| crystal | symmetry | system | theory | remark | result |
|---|---|---|---|---|---|
| beta-Si3N4 | P63/m | interstitial H next to interstitial O, net spin 1 μB at charge -2 and 0 μB at charge -3, in a metastable form at charge -3 | DD-r2SCAN | one charge is never the lowest (negative U); the pair isn't bound at some charges | ΔQ in the one-dimensional configuration coordinate diagram (-2/-3) 2.64 amu^½ Å; peak atomic displacement for the -2/-3 charge-state pair 0.26 angstrom |
| monoclinic HfO2 | P21/c | Ni on Hf's site, net spin 1 μB at charge -1 and 2 μB at charge -2 | DD-r2SCAN | the spin is unsure | ΔQ in the one-dimensional configuration coordinate diagram (-1/-2) 2.23 amu^½ Å; peak atomic displacement for the -1/-2 charge-state pair 0.22 angstrom |
| diamond cubic elemental silicon | Fd-3m, no. 227 | Tl<sub>Si</sub> defect, total magnetic moment 1 μB for q = 0 and 0 μB for q = -1 | HISS | - | ΔQ in the one-dimensional configuration coordinate diagram (0/-1) 1.98 amu^½ Å; peak atomic displacement for the 0/-1 charge-state pair 0.12 angstrom |
| 4H-carborundum | P6<sub>3</sub>mc, no. 186 | F<sub>C</sub> defect, C(k) site, total magnetization 0 μ_B (q = +1) and 1 μ_B (q = 0) | r2SCAN meta-GGA | - | ΔQ in the one-dimensional configuration coordinate diagram (+1/0) 1.92 amu^½ Å; peak atomic displacement for the +1/0 charge-state pair 0.29 angstrom |
| wurtzite gallium mononitride | - | As<sub>N</sub> defect, total magnetic moment 1 μB for q = +1 and 0 μB for q = 0 | HISS | - | ΔQ in the one-dimensional configuration coordinate diagram (+1/0) 1.49 amu^½ Å; peak atomic displacement for the +1/0 charge-state pair 0.10 angstrom |
| m-zirconium(IV) oxide | - | Ru<sub>Zr</sub> defect, total magnetic moment 1 μB for q = -3 and 0 μB for q = -4, metastable configuration at q = -4 | DD-r2SCAN | one charge is never the lowest (negative U); it has rearranged away from the named sites | ΔQ in the one-dimensional configuration coordinate diagram (-3/-4) 3.75 amu^½ Å; peak atomic displacement for the -3/-4 charge-state pair 0.34 angstrom |
| α-quartz SiO2 | P3221 | Pt on Si's site, net spin 1 μB at charge -3 and 0 μB at charge -4 | r2SCAN meta-GGA | one charge is never the lowest (negative U); an unsure charge correction | ΔQ in the one-dimensional configuration coordinate diagram (-3/-4) 4.13 amu^½ Å; peak atomic displacement for the -3/-4 charge-state pair 0.59 angstrom |